Calculated properties

- clean (110) facet of Mo, reaction MoF6 → MoF4* + F* + F* at a full inhibitor layer of ethanol (bound by EtOH → C2H5O* + ½ H2; 5.9 per nm²), less one molecule per cell,, 1.54 nm² supercell: r2SCAN+rVV10 (remark: the inhibitors move aside, over an unknown barrier; the reference layer relaxed to a lower form) rTS(Mo–F), shortest of 3 reacting contacts 2.05 Å, largest of 3 reacting Mo–F interatomic distances at the saddle point 2.63 Å, reacting molybdenum–molybdenum internuclear distance in the activated complex 2.69 Å